Calculated properties

| Crystal | Space group | System | Functional | Remark | Result |
|---|---|---|---|---|---|
| 2H-WSe$_2$ | - | N$_{\mathrm{Se}}$–v$_{\mathrm{Se}}$, 2H polytype, at the measured lattice, charge +1, atom: Se with 3 W at 2.50 to 2.55 Å, 3.2 Å from the defect | r2SCAN meta-GGA | - | ground-state Bader charge of Se -0.52 e; Se Bader charge variation ΔQ with respect to the perfect lattice 0.03 e |
| α-cristobalite SiO$_2$(101) with 4.9 Q³ silanols/nm² | - | Se atom (in Cl2HHfSe; bonded to H and Hf; accepting an H bond from O) of the adsorbed product of the step O-HfCl3* + H2Se → O-HfCl2(SeH)* + HCl (earlier: HfCl4 binds at O-H and loses Cl as HCl), coverage 0.61 per nm² | r2SCAN on r2SCAN+rVV10 geometries | the product may have lower forms | ground-state Bader charge of Se -0.43 e; Bader charge on Se in the core-hole state, including the charge of the hole -0.10 e; extra electrons in the adsorbate's Bader volumes with the core hole relative to the ground state (overestimate of charge transfer) 0.16 |
| Ge | #227 | substitutional Se on the Ge site at the (111) extrinsic stacking fault, charge 0 | r2SCAN (VASP) | - | selenium Bader net charge at the nearest site to the fault plane -0.5 e; d$_{min}$(Se–Ge) at the site closest to the fault plane 2.590 Å; off-center displacement of Se at the site closest to the fault plane 0.01 Å; QTAIM charge of Se at a site remote from the fault -0.5 e; shortest Se–Ge bond length far from the fault 2.627 Å; distance of the Se atom from its ideal site in the bulk-like region far from the fault 0.00 Å |
| bare Cu(111) | - | Se atom (bonded to 2 H, and to Cu of the surface) of intact adsorbed H2Se, coverage 1.14 per nm² | r2SCAN on r2SCAN+rVV10 geometries | - | ground-state Bader charge of Se 0.22 e; Bader charge on Se in the core-hole state, including the charge of the hole 0.14 e; extra electrons in the adsorbate's Bader volumes with the core hole relative to the ground state (overestimate of charge transfer) 0.69 |
| SiC | #186 | substitutional Se on the Si site at the (4,1) stacking fault on the (0001) plane, 4H polytype, Zhdanov numbers counted towards the Si face, charge 0 | r2SCAN (VASP) | - | selenium Bader net charge at the nearest site to the fault plane 0.4 e; d$_{min}$(Se–C) at the site closest to the fault plane 1.942 Å; off-center displacement of Se at the site closest to the fault plane 0.52 Å; QTAIM charge of Se at a site remote from the fault 0.7 e; shortest Se–C bond length far from the fault 1.989 Å; distance of the Se atom from its ideal site in the bulk-like region far from the fault 0.05 Å |